Computed values

[r2SCAN ΔSCF on r2SCAN+rVV10 geometries] surface-hydroxylated m-ZrO2(-111) (4.5 OH_br/nm²), Si atom (bonded to 2 H and 2 Cl, and to 2 O of the surface) of intact adsorbed SiH2Cl2, coverage 0.75 per nm² (remark: not checked against measurements; at best metastable, as a reacted form is lower; a bond of the surface opens): Si 2p3/2 core-level shift (CLS) referenced to Si with 2 H and 2 Cl neighbors in the free SiH2Cl2 molecule = -2.58 eV, ΔEB(Si 2p3/2), initial-state part (vs. Si bound to 2 H and 2 Cl in gas-phase SiH2Cl2) = -0.84 eV, final-state term of ΔEB(Si 2p3/2) relative to Si coordinated to 2 H and 2 Cl in gaseous SiH2Cl2 = -1.74 eV
[r2SCAN ΔSCF on r2SCAN+rVV10 geometries] HfO2(001) (monoclinic, fluorinated, bridging F: 7.6 nm⁻²), Si atom (bonded to N and 3 C) of intact adsorbed SiMe3(NMe2), coverage 0.95 per nm² (remark: not checked against measurements; one of several forms of this termination; the surface is metastable, as it has a lower form): Si 2p3/2 core-level shift relative to Si bonded to N and 3 C in gas-phase SiMe3(NMe2) = 0.47 eV, ΔBE_i(Si 2p3/2) vs. gas-phase SiMe3(NMe2), Si bonded to N and 3 C = 1.44 eV, ΔBE_final(Si 2p3/2) vs. Si bonded to N and 3 C in gas-phase SiMe3(NMe2) = -0.97 eV
[r2SCAN ΔSCF on r2SCAN+rVV10 geometries] clean GaN(10-10) slab, Si atom (in SiH3; bonded to 3 H, and to N of the surface) of reacted SiH4 (split into SiH3 (on N) and H (on Ga)), coverage 1.01 per nm² (remark: not checked against measurements; other products may be lower): ΔEB(Si 2p3/2) relative to Si bound to 4 H in SiH4(g) = -0.93 eV, Si 2p3/2 binding-energy shift excluding final-state relaxation, relative to Si coordinated to 4 H in gaseous SiH4 = 1.18 eV, final-state relaxation contribution to the Si 2p3/2 chemical shift from silicon bonded to 4 hydrogen atoms in the free SiH4 molecule = -2.11 eV
[PBEsol ΔSCF on r2SCAN+rVV10 geometries] amorphous SiO2 surface with OH at an areal density of 4.1 nm⁻², Si atom (in I2Si; bonded to 2 I, and to 2 O of the surface) of the adsorbed product of the step O-H* + O-SiI3* → (O)2SiI2* + HI (earlier: SiI4 binds at O-H and loses I as HI), coverage 0.69 per nm² (remark: not checked against measurements; one small patch, and a learned potential made the glass; the surface is metastable, as it has a lower form; the product may have lower forms): ΔEB(Si 2p3/2) relative to Si bound to 4 I in SiI4(g) = -0.03 eV
[HSE06 ΔSCF on r2SCAN+rVV10 geometries] bare, unpassivated (0001) surface of the α polymorph of Al2O3, Si atom (in C6H16NSi; bonded to 2 H and N, and to 2 O of the surface) of the adsorbed product of the step SiH3* → SiH2* + H* (earlier: SiH3(NiPr2) dissociates at its bond to NiPr2), coverage 0.73 per nm² (remark: not checked against measurements; the product may have lower forms): Si 2p3/2 photoelectron binding-energy shift ΔEb, taking Si bonded to 3 H and N in gaseous SiH3(NiPr2) as zero = -0.15 eV
[RPBE ΔSCF on r2SCAN+rVV10 geometries] bare Pt(111) surface, Si atom (in Cl2Si; bonded to 2 Cl, and to 2 Pt of the surface) of reacted SiH2Cl2 (split into Cl2Si (on Pt) and 2 × H (on Pt)), coverage 0.94 per nm² (remark: not checked against measurements; other products may be lower): work-function-corrected Si 2p3/2 BE shift (adsorbate-free surface Φ added) relative to Si coordinated by 2 H and 2 Cl in gas-phase SiH2Cl2 = -2.39 eV